the reaction SiCl4* → SiCl3* + Cl* on Si-terminated TaSi2(10-12)
functional: rev-vdW-DF2
remark: not checked against measurements
reaction energy at infinite separation of the adsorbed species: -1.07 eV

ordered In0.125Al0.875N (No. 8), substitutional bismuth impurity at the aluminum site, an ordered alloy, on the 2a site with 4 N neighbours at a mean 1.91 Å
functional: DD-RSH-CAM
nearest-neighbour distance dNN of Bi (neighbour: N), charge -1: 2.26 Å
Bi dopant offset from the lattice site at q = -1: 0.16 Å
nearest-neighbour distance dNN of Bi (neighbour: N), charge -2: 2.32 Å
Bi dopant offset from the lattice site at q = -2: 0.29 Å

polar orthorhombic (Pca21) HfO2 with Y on 12.5% of the cation sites and Ta on 12.5% of the cation sites, stress-free, one quasi-random Hf24Y4Ta4O64 cell, single domain, axis 1 the long one and 3 along the polarization as counted from fluorite
functional: DFT (LDA)
remark: not checked against measurements
piezoelectric strain coefficient d33: -3.0 pm/V
piezoelectric strain coefficient d31: -1.8 pm/V
piezoelectric strain coefficient d32: -1.7 pm/V
piezoelectric strain coefficient d15: -1.7 pm/V
piezoelectric strain coefficient d24: 8.4 pm/V
thin-film piezoelectric coefficient d33,f along c, substrate-clamped: -4.22 pm/V

gas-phase dissociation MeNO2⁺ → CH2NO2⁺ (rearranged) + H, parent molecule: nitromethane
functional: ωB97M-V//ωB97X-D3(BJ)
remark: not checked against measurements
energy of dissociation at 0 K: 2.40 eV

gas-phase ion-pair formation e⁻ + V(O)Me3 → V(O)Me2⁻ + CH3⁺ + e⁻
functional: r2SCAN-D4//ωB97X-D3(BJ)
remark: not checked against measurements
thermodynamic threshold (T = 0 K): 11.33 eV

S + Hf system (two neutral atoms in free space), lowest electronic state found, relative to the separate atoms
functional: scalar-relativistic ωB97M-V
remark: not checked against measurements
pair interaction energy at an interatomic distance of 0.25 Å: 10672.0 eV
pair interaction energy at an interatomic distance of 0.3 Å: 6779.1 eV
pair interaction energy at an interatomic distance of 0.35 Å: 4527.7 eV
pair interaction energy at an interatomic distance of 0.4 Å: 3140.2 eV
pair interaction energy at an interatomic distance of 0.45 Å: 2225.1 eV
pair interaction energy at an interatomic distance of 0.5 Å: 1595.3 eV

silicon (100)-(2×1) with a single chlorine on each dimer atom, etch step (*Si)SiCl3 + Cl(g) → *Si• + SiCl4(g) (Cl• breaking the last Si-Si back bond; once the site has reacted with 2 Cl2), 1.18 nm² cell
functional: HSE06-D3(BJ)//r2SCAN+rVV10
remark: not checked against measurements; includes the strain of a crowded layer; its electronic state is in doubt
reaction energy of the product desorption step: 0.41 eV

InAs (F4̄3m, no. 216), perfect dislocation of 60° character, Burgers vector 1/2⟨110⟩, line along ⟨110⟩, glide plane (111), core structure: glide set, with a 5/7 ring and a single period, dipole array with cores 21 Å apart
functional: DFT (r2SCAN)
remark: not checked against measurements
prelogarithmic factor Kb²/4π: 0.345 eV/Å
average excess volume per unit length of the As-core and In-core dislocations: 0.3 Å³/Å

polar o-phase (Pca21) HfO₂ containing uncompensated O vacancies at a site concentration of 1.56%, (111) film at 0% biaxial strain, Hf32O63 cell, uniform polarization reversal through the tetragonal structure
functional: DFT (r2SCAN)
remark: the same calculation in r2SCAN+rVV10 missed its lab check; real films switch at far lower fields
ideal coercive field from the steepest point of the switching energy profile, forward: 19.1 MV/cm
theoretical intrinsic coercivity from the steepest slope of the polarization-reversal path, backward: 19.2 MV/cm

Pca2₁ Hf₀.₅Zr₀.₅O₂ with 3.12% Al on cation sites and 1.56% F on anion sites, stress-free, one quasi-random Zr16Hf15AlO63F cell, uniform polarization reversal through the tetragonal structure
functional: DFT (LDA)
remark: not checked against measurements
polarization reversal barrier: 49.3 meV per formula unit
energy of the switched state relative to the initial state, with the dopant sites unchanged: 9.0 meV per formula unit
spontaneous polarization Ps (half the switched charge along c): 53.4 μC/cm2

clean W(110), C atom (in CH3; bonded to 3 H, and to 3 W of the surface) of reacted Pt(MeCp)Me3 (split into C8H13Pt (on W) and CH3 (on W)), coverage 0.88 per nm²
functional: PBEsol ΔSCF on r2SCAN+rVV10 geometries
remark: not checked against measurements; other products may be lower
C 1s BE shift (adsorbate-free surface WF added, ref. C bonded to 3 H and Pt in MeCpPtMe3 gas): -0.25 eV

bare Ir(111), reacted PH3 (split into PH2 (on Ir) and H (on Ir)), coverage 0.98 per nm²
functional: r2SCAN on r2SCAN+rVV10 geometries
remark: other products may be lower
WF after adsorption: 4.99 eV